First-principles data

formula, symmetry, functional, mean Bader charge (Ca) [e], mean Bader charge (Pd) [e], mean Bader charge (Cu) [e]
Ca8PdCu2, Cm, r2SCAN, 1.05, -3.00, -2.69